Simulation summary

| Formula | Functional | Remark | Result | experiment |
|---|---|---|---|---|
| sodium(110) on top of Ir$_3$Si(101) | r2SCAN+rVV10 | - | work of separation 1.69 J/m²; shortest distance across 2.79 Å; contact potential -2.24 eV | - |
| Fm-3m CaF2(111) on Fd-3m Si(111) | r2SCAN+rVV10 with HSE06 band edges | - | valence offset (film less substrate) -4.23 eV; conduction offset (film less substrate) 4.14 eV | the interface of Si with CaF2: conduction band offset 2.3 eV (CaF2's edge is the higher, film, (111) face, XPS) |
| CaAg(111) on top of dicobalt silicide (001) | r2SCAN+rVV10 | - | work of separation 2.62 J/m²; shortest distance across 2.60 Å; contact potential -1.56 eV | - |
| aluminum nitride (10-10) covered by hexagonal gallium nitride (10-10) | r2SCAN+rVV10 with HSE06 band edges | - | valence offset (film less substrate) 0.785 eV; conduction offset (film less substrate) -1.66 eV | the interface of AlN with GaN: valence band offset 0.6 eV (in size, listed as GaN/AlN, c-sapphire substrate), conduction band offset 2.1 eV (AlN's edge is the higher) |
| F-43m ZnTe(111)B on R-3m Bi4Te3(10-14) | r2SCAN+rVV10 | - | work of separation 0.572 J/m²; shortest distance across 2.66 Å; interface dipole 1.10 eV | - |
| titanium disilicide (111) [Fddd] on top of hexagonal silicon nitride (10-10) | r2SCAN+rVV10 | this method failed a lab check: work of separation | work of separation 1.97 J/m² | - |
| RbDyS$_2$(0001) on top of trigonal lanthanum oxide (0001) | r2SCAN+rVV10 | - | work of separation 0.203 J/m²; shortest distance across 3.53 Å; interface dipole -0.343 eV | - |
| Al$_{0.5}$Ti$_{0.5}$O$_{1.27}$N$_{0.32}$ on a gallium nitride substrate | dielectric-dependent PBE0 | a learned potential made the glass | calculated insulator gap 4.30 eV | - |
| silver(111) on top of gadolinium orthogallate (100) | r2SCAN+rVV10 | - | shortest distance across 2.30 Å; interface dipole 0.653 eV | - |
| aluminum diboride (10-12)/indium phosphide (100) interface, fit 2 | r2SCAN+rVV10 with HSE06 band edges | this method failed a lab check: a barrier's change between two metals on one substrate | electron barrier 0.437 eV; hole barrier 0.945 eV | - |
| gold(100)/potassium niobate (100) interface | r2SCAN+rVV10 with HSE06 band edges | this method failed a lab check: a barrier's change between two metals on one substrate | electron barrier 2.04 eV; hole barrier 1.25 eV | - |
| NbGa$_3$(001) on top of LaGa$_2$(10-12) | r2SCAN+rVV10 | - | work of separation 2.02 J/m²; shortest distance across 2.54 Å; contact potential 0.279 eV | - |
| Ge$_{1-x}$Sn$_x$ (x = 0.125)/Si$_{0.03125}$Ge$_{0.875}$Sn$_{0.09375}$ heterostructure, (001) orientation, at the in-plane lattice constant of Ge$_{0.9}$Sn$_{0.1}$ | HSE06 + SOC | - | electron barrier from the first layer into the second 0.0813 eV; hole barrier from the first layer into the second 0.0693 eV; calculated first layer's gap 0.280 eV; calculated second layer's gap 0.431 eV | - |
| RbSmS$_2$(10-11) covered by GST124(0001), fit 2 | r2SCAN+rVV10 with HSE06 band edges | 4f levels left out | valence offset (film less substrate) 1.18 eV; conduction offset (film less substrate) -1.68 eV | - |
| gold(100) on top of In$_4$Sn$_3$O$_{12}$(001) | r2SCAN+rVV10 | this method failed a lab check: work of separation | work of separation 1.12 J/m² | - |
| zinc tin phosphide (110) covered by lanthanum tantalate (100) | r2SCAN+rVV10 with HSE06 band edges | - | valence offset (film less substrate) -3.29 eV; conduction offset (film less substrate) -0.00600 eV | - |
| Cu$_6$Sn$_5$(001) on top of silicon(100) | r2SCAN+rVV10 | this method failed a lab check: work of separation | work of separation 1.89 J/m² | - |
| cubic hafnium oxide (111) covered by RbLaO$_2$(0001) | r2SCAN+rVV10 with HSE06 band edges | - | valence offset (film less substrate) 4.25 eV; conduction offset (film less substrate) 3.56 eV | - |
| hafnium digermanide contact to gallium antimonide (110) | r2SCAN with HSE06 band edges | this method failed a lab check: a barrier's change between two contacts on one III–V crystal; this method failed a lab check: a barrier's change between two nitrides or other such compounds on Si or Ge | electron barrier 0.364 eV; hole barrier 0.174 eV | - |
| AgScO$_2$(01-12) on top of silica(001) [I-42d], fit 2 | r2SCAN+rVV10 | - | shortest distance across 1.66 Å; interface dipole -2.96 eV | - |
| titanium disulfide (0001) on top of AlGaAs$_2$(001) [zincblende (100)] | r2SCAN+rVV10 | - | work of separation 0.393 J/m²; shortest distance across 2.41 Å; interface dipole 0.836 eV | - |
| vanadium nitride (100) on top of Al$_5$C$_3$N(0001) | r2SCAN+rVV10 | - | shortest distance across 2.01 Å; interface dipole 0.355 eV | - |
| P-3m1 Sb2Te(0001) on F-43m AlSb(110) | r2SCAN+rVV10 with HSE06 band edges | this method failed a lab check: a barrier's change between two metals on one substrate | electron barrier 1.09 eV; hole barrier 0.463 eV | - |
| bismuth(0001)/1L molybdenum diselenide junction | r2SCAN+rVV10 | - | unrelaxed work of separation 0.291 J/m²; spacing 3.33 Å; work function of the contact 4.04 eV; change of vacuum level on adding the sheet 0.0576 eV | - |
| β-Al0.75In0.5Ga0.75O3/β-Al1.5Ga0.5O3 on β-Al0.5Ga1.5O3(010) | a dielectric-dependent hybrid + SOC | this method failed a lab check: barrier for holes | hole barrier from the first layer into the second 0.222 eV | - |
| rhodium(001) deposited on beryllium oxide (10−10) | r2SCAN+rVV10 | - | spacing 2.23 Å | - |
| Pm-3m TbMg(110) on Pnnm InS(100) | r2SCAN+rVV10 with HSE06 band edges | this method failed a lab check: a barrier's change between two metals on one substrate; 4f levels left out | electron barrier 0.000869 eV; hole barrier 1.89 eV | - |
| Ag(111) on N-ended Ta2N(−12−11) (ε-Fe2N structure) | r2SCAN+rVV10 | - | work of separation 2.01 J/m²; work of adhesion (at most twice the metal's surface energy) 2.01 J/m²; contact angle 51.5 degrees; spacing 1.74 Å | - |
| aluminum arsenide (110) on top of cubic lanthanum oxide (110) | r2SCAN+rVV10 | - | work of separation 1.88 J/m²; shortest distance across 1.77 Å; interface dipole 3.38 eV | - |
| KErTe$_2$(0001) on top of NaScO$_2$(10-14), fit 2 | r2SCAN+rVV10 | - | work of separation 0.237 J/m²; shortest distance across 2.84 Å; interface dipole -0.502 eV | - |
| P4/nmm LaOBr(001) on P63/mmc YCuO2(11-20) | r2SCAN+rVV10 | - | work of separation 0.357 J/m²; shortest distance across 3.02 Å; interface dipole -0.112 eV | - |
| TiIr$_3$(110) on top of cadmium fluoride (110) | r2SCAN+rVV10 | this method failed a lab check: work of separation | work of separation 2.08 J/m² | - |